Simulation summary

1. ZnSn₂O₅ (No. 63): r2SCAN+SOC spin-orbit-induced spin splitting in the valence band 0.00 meV, linear spin-splitting coefficient for holes 0.00 eV Å, spin-splitting energy ΔE (CB) 0.00 meV, spin-splitting parameter α of the conduction band 0.00 eV Å
2. weberite-type calcium pyroantimonate: r2SCAN+SOC spin-orbit-induced spin splitting in the valence band 0.00 meV, linear spin-splitting coefficient for holes 0.00 eV Å, spin-splitting energy ΔE (CB) 0.00 meV, spin-splitting parameter α of the conduction band 0.00 eV Å
3. Y₂Ag₃ScTe₆ (No. 12): r2SCAN+SOC spin-orbit-induced spin splitting in the valence band 0.00 meV, linear spin-splitting coefficient for holes 0.00 eV Å, spin-splitting energy ΔE (CB) 0.00 meV, spin-splitting parameter α of the conduction band 0.00 eV Å
4. tetragonal strontium tin oxide (No. 140): r2SCAN+SOC spin-orbit-induced spin splitting in the valence band 0.00 meV, linear spin-splitting coefficient for holes 0.00 eV Å, spin-splitting energy ΔE (CB) 0.00 meV, spin-splitting parameter α of the conduction band 0.00 eV Å
5. CuTaS3 (Pnma): r2SCAN+SOC spin-orbit-induced spin splitting in the valence band 0.00 meV, linear spin-splitting coefficient for holes 0.00 eV Å, spin-splitting energy ΔE (CB) 0.00 meV, spin-splitting parameter α of the conduction band 0.00 eV Å
6. KCaP₃O₉ (No. 62): r2SCAN+SOC spin-orbit-induced spin splitting in the valence band 0.00 meV, linear spin-splitting coefficient for holes 0.00 eV Å, spin-splitting energy ΔE (CB) 0.00 meV, spin-splitting parameter α of the conduction band 0.00 eV Å
7. KSr₂IrH₈ (No. 164): r2SCAN+SOC spin-orbit-induced spin splitting in the valence band 0.00 meV, linear spin-splitting coefficient for holes 0.00 eV Å, spin-splitting energy ΔE (CB) 0.00 meV, spin-splitting parameter α of the conduction band 0.00 eV Å
8. C₅H₇I₃N₂ (No. 2): r2SCAN+SOC spin-orbit-induced spin splitting in the valence band 0.00 meV, linear spin-splitting coefficient for holes 0.00 eV Å, spin-splitting energy ΔE (CB) 0.00 meV, spin-splitting parameter α of the conduction band 0.00 eV Å